| compound | symmetry | system | functional | remark | result |
|---|---|---|---|---|---|
| AmOBr | - | 2D form, ε_biax = +0.75% in plane | GGA-PBEsol | without LO-TO splitting | highest optical phonon frequency at Γ 461 cm^-1 |
| LuSe2 | #59 | -1.5% [100] uniaxial strain | GGA-PBEsol | doubtful: the k-mesh, or the interpolation on it, may be too coarse | strain energy 1.488 meV atom⁻¹ |
| Mn2LaSi2N | #65 | - | GGA-PBEsol | - | formation energy per atom -0.7 eV/atom |
| AuSrS2 | #166 | - | MACE-MPA-0 (machine-learned potential) | - | ν (Hill average) 0.343; v_L (polycrystal) 2.522 km/s; transverse sound velocity v_t of the polycrystalline aggregate 1.234 km/s; Debye temperature from elastic wave velocities 126.1 K |
| TiSi3NbC5 | P3m1 | +0.5% uniaxial strain along [0001] | optB88-vdW | - | electronic DOS in a window of about ±0.2 eV centered on the Fermi energy 0.311 states/eV per atom |
| AlNb4GeC2 | #187 | - | LDA | - | electronic DOS in a window of about ±0.2 eV centered on the Fermi energy 0.390 states/eV per atom |
| Zn4Ag4Cu | #139 | - | r²SCAN | - | electronic DOS in a window of about ±0.2 eV centered on the Fermi energy 0.253 states/eV per atom |
| Zr3HfP4 | #156 | - | r²SCAN | - | V/N 18 Å^3/atom |